DFT results

crystal; space group; method; result
CoRh₂Te₄; C2/m; DFT-r2SCAN; total magnetic moment per atom 0.00 μB per atom
RbIn(SO₄)₂; C2/m; DFT-r2SCAN; energy separation between the two highest valence bands 0.08 eV
AcP₂O₆Cl; C2/c; DFT-r2SCAN; "energy above the hull (EAH) 49 meV per atom; cohesive energy (E_coh) 5.58 eV/atom; theoretical density 4.71 g/cc; energy of formation including the spin-orbit interaction -2.713 eV/atom"
La2ZnIn3; Cm; DFT-r2SCAN; "d ln M/d ln V -0.37; incompressibility K 58.0 GPa"
Mg14NiCoO16; Pmmm; r²SCAN+U shifted to the HSE06 gap; "na(589 nm) 1.77; real part of the refractive index for E ∥ b at 589 nm 1.77; refractive index at 589 nm for light polarized along c 1.75"
Sc₄Ir₃Zn; R3̄m; DFT-r2SCAN; "plasma frequency 3.83 eV; RMS Fermi velocity 5.40 ×10⁵ m/s; electrical resistivity times electron MFP 19.2 ×10⁻¹⁶ Ω m²; ħω_p,min 3.69 eV; maximum plasma frequency 3.90 eV; product of bulk resistivity and mean free path (ρ0λ) along the optimal axis 18.9 ×10⁻¹⁶ Ω m²"
Sr2NiRh2; Cmce; DFT-r2SCAN; "average QTAIM atomic volume of Sr 19.3 Å³; average QTAIM atomic volume of Ni 20.0 Å³; average QTAIM atomic volume of Rh 25.4 Å³"
Cu2FeGeS4; I-42m; DFT-r2SCAN; "first-order pressure coefficient of the electronic gap -16.7 meV/GPa; calculated hydrostatic deformation potential of the gap (dE_g/dlnV) 1.38 eV; calculated direct-gap volume deformation potential aV 1.16 eV; d ln M/d ln V 0.16; incompressibility K 82.6 GPa"
C₁₂H₁₆N₆Zn; Fddd; r²SCAN+rVV10 shifted to the HSE06 gap; "na(589 nm) 1.60; real part of the refractive index for E ∥ b at 589 nm 1.75; refractive index at 589 nm for light polarized along c 2.07"
CaCuScTeSe₂; Cmcm; r²SCAN+SOC; "SOC-induced valence-band spin splitting 0.00 meV; valence-band spin-splitting coefficient α 0.00 eV Å; energy separation of the spin-split conduction bands 0.00 meV; spin-splitting strength α in the conduction band 0.00 eV Å"
Na₂LiInI₄; Cmcm; r²SCAN+rVV10; "energy above the hull (EAH) 37 meV per atom; cohesive energy (E_coh) 2.71 eV/atom; theoretical density 4.10 g/cc; energy of formation including the spin-orbit interaction -1.155 eV/atom"
TlHBr; Immm; r²SCAN+SOC; "SOC-induced valence-band spin splitting 0.00 meV; valence-band spin-splitting coefficient α 0.00 eV Å; energy separation of the spin-split conduction bands 0.00 meV; spin-splitting strength α in the conduction band 0.00 eV Å"
La₁₂Cu₅Bi; Immm; DFT-r2SCAN; calculated band gap 0.00 eV
SrInSn2; P4/mmm; DFT-r2SCAN; "unscreened Drude plasma energy 6.28 eV; minimum principal-axis bare plasma energy ħω_p,min 3.42 eV; lowest plasmon energy 11.63 eV; −ε1/ε2 at 633 nm 0.03; αs (opaque sample) 30 %; visible light transmission (VLT) through a 10 nm film 16 %"
Ba₃Sc₂NpO₉; P3̄m1; DFT-r2SCAN; "energy above the hull (EAH) 0.0 meV per atom; cohesive energy (E_coh) 6.42 eV/atom; theoretical density 6.59 g/cc; energy of formation including the spin-orbit interaction -3.498 eV/atom"
Sr3Sn2Si2; Immm; DFT-r2SCAN; "smallest silicon–silicon separation d_min 2.39 Å; nearest-neighbour Sn–Si distance 2.68 Å; nearest-neighbour Sr–Si distance 3.35 Å"
C₁₀H₈O₄; P1̄; r²SCAN+rVV10; electron effective mass m* 10.00 m0
LiVFeSi; F4̄3m; r²SCAN+SOC; "SOC-induced valence-band spin splitting 0.00 meV; energy separation of the spin-split conduction bands 0.00 meV"
TiNb₂As; I4̄; DFT-r2SCAN; "shear elastic modulus 60.2 GPa; elastic modulus (E) 162 GPa; Poisson's ratio ν 0.35; theoretical density 7.53 g/cc; incompressibility K 175 GPa; universal anisotropy index A^U 1.0"
Sc₂InS₄; Fd3̄m; DFT-r2SCAN; "shear elastic modulus 20.6 GPa; elastic modulus (E) 55.3 GPa; Poisson's ratio ν 0.34; theoretical density 3.49 g/cc; incompressibility K 58.3 GPa; universal anisotropy index A^U 0.05"
Sr₂Au₄SnGe₃; P4̄m2; DFT-r2SCAN; "plasma frequency 4.98 eV; RMS Fermi velocity 7.77 ×10⁵ m/s; electrical resistivity times electron MFP 15.9 ×10⁻¹⁶ Ω m²; ħω_p,min 4.33 eV; maximum plasma frequency 5.27 eV; product of bulk resistivity and mean free path (ρ0λ) along the optimal axis 14.0 ×10⁻¹⁶ Ω m²"
CaVP₄O₁₂; C2/c; r²SCAN+U; "bulk modulus divided by modulus of rigidity 1.75; longitudinal acoustic velocity 5.71 km/s; transverse speed of sound 3.25 km/s; Debye velocity 3.61 km/s; θD 456 K; κ_min 1.2 W/m·K"
CoNi₅Pt₆; Immm; DFT-r2SCAN; "Fermi-level density of states g(EF) in the presence of SOC 0.94 per eV per atom; cohesive energy Ec including the spin-orbit interaction 4.99 eV/atom"
CoNi₃; I4/mmm; DFT-r2SCAN; "R at λ = 450 nm 67 %; R at λ = 550 nm 67 %; R at λ = 633 nm 67 %; R at λ = 650 nm 67 %"